Formula; Space group; System; Functional; Remark; Result
Co2Ga2Sn; P-3m1; Si atom occupying a Ga lattice site (Si_{Ga}), 25% Si-doped; r2SCAN meta-GGA; -; DOS within ~0.4 eV of EF 0.568 states/eV per atom
Ag4CuIn; P3m1; neutral In-site vacancy (V_{In}), 24-site supercell, all Δμ = 0 relative to the elemental phases; PET-OMat-S (machine-learned potential); -; defect formation enthalpy ΔHf -0.4 eV
TiAgF6; P-1; neutral Ag-site vacancy (V_{Ag}), calculated in a cell of 32 atoms; DFT (PBEsol); -; "computed maximum gap around the Fermi energy 2.746 eV; computed E_LUMO − E_HOMO 0.000 eV"
Y9Al3SO2; P-3m1; -; SevenNet-0 (machine-learned potential); -; "aggregate shear-wave velocity VS 2.577 km s⁻¹; ΘD (elastic) 300.3 K"
(010)-oriented manganese gallate surface; C2/m; 6.0 Å thick film; r2SCAN+rVV10; not the ground state; ionisation energy 4.8 eV
(010)-oriented Hf3Ti2C2N3 surface; Imm2; 6.7 Å thick film; HSE12; -; computed bandgap 0.0 eV
Fe2Pd; Fd-3m; neutral Fe vacancy, 24-atom cell; r2SCAN meta-GGA; -; "DOS within ~0.4 eV of EF 0.568 states/eV per atom; spin polarization around the Fermi energy -54.69 %; M_tot per cell 45.65 μ_B; largest atomic spin magnetic moment 3.012 μ_B"
Ti3TaNb2Ru6; P-3m1; neutral Ru vacancy (next to 4 Nb and 4 Ti), 36-atom cell, from the pure elements; BLYP; doubtful: it includes the strain energy of another functional's geometry; defect formation enthalpy ΔHf 0.5 eV
RuSbP; Pmn21; -; DFT (PBEsol); -; "lattice parameter a 3.029 angstrom; b-axis length 5.545 angstrom; unit-cell edge length c 6.262 angstrom; D_calc 8.014 g/cm³; mean NN distance 2.422 angstrom; shortest interatomic distance 2.344 angstrom"
Cr3GaC2; P63/mmc; Sb atom occupying a Cr lattice site (Sb_{Cr}) (6-fold site), substitution level 1/24; PBEsol+DMFT; -; "largest screened d-shell local moment in the paramagnetic phase 0.771 μ_B; max. d-shell μ_inst 2.081 μ_B"
Ti3TaAl2C2; P3m1; -; r2SCAN+SOC; -; DOS within ~0.4 eV of EF 0.348 states/eV per atom
Magnéli phase Ti5O9; -; Co atom occupying a Ti lattice site (Co_{Ti}) (site 5 of 6), substitution level 1/10; DFT (PBEsol); -; "DOS within ~0.4 eV of EF 0.420 states/eV per atom; spin polarization around the Fermi energy -21.85 %; M_tot per cell 1.716 μ_B; largest atomic spin magnetic moment 1.809 μ_B"
Ta2NbW5; I4/mmm; -; DFT (PBEsol); -; average volume per atom 16 A^3/atom
KP2BiS6; P21; Br atom occupying a S lattice site (Br_{S}) (site 2 of 6), substitution level 1/24; PET-OMat-S+D3(BJ) (machine-learned potential); doubtful: it relaxed to a cell whose proportions differ from the given one's by over 8%; substitution energy E_sub 0.0 eV
(100)-oriented In6P5As surface; C2; 6.3 Å thick film; HISS; -; computed Eg (direct) 1.345 eV
ordered MoSe1.75S0.25; R3m; 2D sheet, 2L; rev-vdW-DF2; -; cleavage energy 0.4 J m⁻²
NbRhSb; F-43m; -; HSE06 hybrid DFT; -; total magnetic moment per atom 0.3 Bohr magnetons per atom
Cs2K4IBr5; Cmmm; -; r2SCAN meta-GGA; -; "Hill-averaged shear modulus GH 6.32 GPa; E_VRH 16.29 GPa; mixing energy relative to CsK2Br3 and CsK2I3 in the I4/mmm structure 20.70 meV/atom; ν (Hill average) 0.289; polycrystalline longitudinal sound velocity 2.651 km s⁻¹; aggregate shear-wave velocity VS 1.444 km s⁻¹"
Mg5Au6Ga; Immm; -; MACE-MPA-0 (machine-learned potential); -; ΔHf -0.5 eV/atom
cobalt distannide; -; (100)-oriented slab, thickness ~13 Å, Sc replacing the outermost Sn atoms; HSE06 hybrid DFT; -; DOS within ~0.2 eV of EF 0.446 states/eV per atom
AsSeCl; P21/m; 2D sheet, 1L; HSEsol; -; ionisation energy 6.5 eV
Pt3Cu2Al2; R3m; -; BEEF-vdW; -; DOS within ~0.4 eV of EF 0.445 states/eV per atom
H3OBr; R3m; 2D sheet, 1L; HSE06+BSE; -; "exciton binding energy (lowest direct state) 2.817 eV; lowest dipole-allowed exciton energy 3.907 eV"
LiSc2BiO6; R3; neutral Cu at an interstitial site (Cu_{i}), calculated in a cell of 40 atoms; HSE06 hybrid DFT; -; "computed maximum gap around the Fermi energy 2.209 eV; computed E_LUMO − E_HOMO 2.209 eV; M_tot per cell 1 μ_B; largest atomic spin magnetic moment 0.736 μ_B"